Calculated properties

compound  theory  remark  dissociation energy D_0 [eV]
rearranged ZrH2Cl2⁺ → ZrH2Cl⁺ + Cl (gas phase)  ωB97M-V//ωB97X-D3(BJ)  not checked against measurements  4.27
the gas-phase dissociation WCl5(NCO)⁻ → WCl4(NCO) + Cl⁻  ωB97M-V//ωB97X-D3(BJ)  not checked against measurements; far from the other functionals  2.77